{"compound": "underdense amorphous InGaZnO4 of density 5.24 g/cm³", "system": "O atom (bonded to 2 In and 1 Zn; 1.68 Å from the defect) at interstitial H (charge +1; as a hydroxyl; nearest metals Ga at 2.5 Å, Zn at 2.5 Å, Zn at 2.9 Å, In at 3.1 Å and In at 3.4 Å)", "method": "r²SCAN", "remark": "not checked against measurements; a learned potential made the glass; without the cell's charged background, about 0.2 eV higher per unit of positive charge; with the core hole its sign may differ", "initial-state O 1s binding energy relative to the average for oxygen in the defect-free film [eV]": -0.47, "initial-state chemical shift of the O 1s XPS binding energy from the same atom's defect-free value [eV]": 0.29}